Tb on Ca's site in scheelite-type CaMoO4 [I41/a] was studied in r²SCAN with HSE06 band edges (remark: further charges may be stable), where its number of unpaired spins in the +1 charge state (4f electrons not counted) equals 0.00 and its number of unpaired spins in the 0 charge state (4f electrons not counted) equals 1.